Crystal; Symmetry; Case; Theory; Remark; Result
SiH₂Cl on Co/Si-terminated CoSi(100) in the presence of preadsorbed CH₂CHCH₂ (3.4 × 10¹⁴ cm⁻²); -; 1.17 nm² cell; optB88-vdW//rev-vdW-DF2; "the same calculation in rev-vdW-DF2 missed its lab check on clean surfaces; the layer rearranges into a higher form than its reference, and a lower one may exist"; "E_f [SiH₄(g)/HCl(g)/H₂(g) reference] -1.87 eV; coverage-induced change in adsorption energy from the clean surface (positive if weaker) 0.25 eV"
reaction Ir(EtCp)(cod)* → Ir(cod)* + (EtCp)* on Ir(111) precovered with 3.7 CO per nm²; -; 1.61 nm² cell, cod: 1,5-cyclooctadiene; harmonic transition-state theory on rev-vdW-DF2; "this method missed its lab check on clean surfaces' barriers; the barrier may be too high, as the path starts above the reactants' lowest state; DFT didn't follow the whole path; may be too fast, as any rise to the separated fragments isn't counted"; "log10 of the forward rate constant in s⁻¹ at 200 °C 0.7; log10 of the forward rate constant in s⁻¹ at 300 °C 2.9; log10 of the forward rate constant in s⁻¹ at 400 °C 4.4"
zinc-blende InSb; F-43m; Au on In's site; DFT-HSE06; this charge state isn't settled; "nearest-neighbour Au–Sb distance, charge state 0 2.66 Å; magnitude of the Au displacement from its lattice site for defect charge 0 0.00 Å; nearest-neighbour Au–Sb distance, charge state -1 2.67 Å; magnitude of the Au displacement from its lattice site for defect charge -1 0.00 Å"
the reaction SiCl4* → SiCl3* + Cl* on Si-terminated tetragonal MoSi2(112) precovered with 14.5 F per nm²; -; 1.24 nm² cell; harmonic transition-state theory on optB88-vdW//rev-vdW-DF2; "the same calculation in rev-vdW-DF2 missed its lab check on clean surfaces' barriers; the layer has a lower arrangement that the search missed; the saddle has no imaginary mode on a rigid slab; the surface itself rearranges; may include a further rebuilding of the surface; the saddle is mainly another motion than the bond's breaking; may be too fast, as any rise to the separated fragments isn't counted"; log10 of the unblocked reaction probability per gas-surface encounter at 300 °C (no blocking by the layer) -26.5
the gas-phase abstraction Al(N(CH3)2)3 + CH3 → Al(CH3NCH2)(N(CH3)2)2 + CH4; -; -; transition-state theory with Eckart tunneling on PBE0-D3(BJ)//ωB97X-D3(BJ); -; "log₁₀ of the rate coefficient in cm³ molecule⁻¹ s⁻¹ at 100 °C in the high-pressure limit -14.9; log₁₀ of the rate coefficient in cm³ molecule⁻¹ s⁻¹ at 200 °C in the high-pressure limit -14.5; log₁₀ of the rate coefficient in cm³ molecule⁻¹ s⁻¹ at 300 °C in the high-pressure limit -14.1; log₁₀ of the rate coefficient in cm³ molecule⁻¹ s⁻¹ at 400 °C in the high-pressure limit -13.9"
ZnO; -; Ag–vacancy defect pair (AgZn–VZn), charge +1, spin 1, about C1 symmetry, nucleus: Zn with 4 O at 1.94 to 2.02 Å, 3.97 Å from the atom with the most spin; PBEsol on HSE06 geometries; "the ground state is unsure; the isotropic part lacks core polarization"; "isotropic part of the zinc-67 hyperfine coupling -7.60 MHz; b(⁶⁷Zn) (hyperfine convention A∥ = a + 2b) -1.14 MHz"
nitrogen on the oxygen site near the interface of a-Al₂O₃ on a-InGaZn₄O₇; -; 2.2 Å into the amorphous InGaZn4O7 from interface 1, at a site bonded to 4 Zn; DFT-HSE06; "one site in one model; this method missed its lab check"; isotropic N-14 hyperfine coupling constant of the atom with the largest spin density, charge state +2 41.7 MHz
bulk NiO; Fm-3m; etch reaction NiO(s) + 2 HCl(g) + NH3(g) → NiCl2(NH3)(g) + H2O(g); HSE06-D3(BJ)//r²SCAN+rVV10; only r2SCAN+rVV10 has a lab check's verdict; net reaction energy per atom removed -0.35 eV
B_Si–H complex near the SiO₂/Si(001) interface (model 3); -; 3.5 Å into the Si from interface 1; DFT-r2SCAN; "one site in one model; shallow levels aren't counted"; "most stable defect charge state with the Fermi energy at the top of the silicon valence band 0.00 e; stable charge q with the Fermi energy at the bottom of the Si conduction band -1 e"
W; Pm-3n; dissolved Ni; RPBE on r²SCAN geometries; the same calculation in r2SCAN missed its lab check on differences between solutes; activation energy for vacancy-mediated diffusion at equilibrium, referenced to the most stable site 6.15 eV
Pt_3 on Si(111) terminated with 1 ML CH₃, counted as one CH₃ per top Si atom; -; lowest form found, unreacted with the surface; rev-vdW-DF2; "the same calculation in r2SCAN+rVV10 missed its lab check; may include a change of the surface itself; includes the cost of undoing the adatoms' reaction with the surface; includes a change of depth between the clusters; includes a reaction with the surface; rests on an intact structure that is metastable against reacting with the surface"; detachment energy of one atom to an isolated adatom 0.96 eV
Si-O bond-breaking step in the wet etch of Si(CH₃)₂(OH)-OSi(OH)₃ (low-k organosilicate glass cluster model) by aqueous HF with HCl; -; 3 further explicit waters, etchant at 1 mol/L, its parts already together, associative path; ωB97M-V/SMD//B3LYP-D4; this method missed its lab check; "ΔG_RC relative to isolated reactants (T = 25 °C) 2.3 kJ mol⁻¹; G_rel of the 1st TS (Si–F formation with 2-fold H transfer, 25 °C, separated reactants as reference) 39.5 kJ mol⁻¹; ΔG(separated reactants → intermediate adduct) at 25 °C 35.1 kJ mol⁻¹; free energy at 25 °C of the transition state TS2 for Si–O cleavage with 2-fold H transfer relative to the reactants at infinite separation 53.5 kJ mol⁻¹; G_rel of the product complex (25 °C, reference: infinitely separated reactants) -9.6 kJ mol⁻¹"